Calculated properties

| Crystal | Space group | System | Method | Result |
|---|---|---|---|---|
| Y2Pt9Sb | P4/mmm | - | HSE03 | N(E) within ~0.4 eV of EF 0.393 states/eV per atom |
| Nb₆PtAl | Pm3̄ | neutral Pt(Nb) defect, 32-atom host supercell, chemical potentials taken from the elemental phases | GGA-PBEsol | energy of formation -0.96 eV |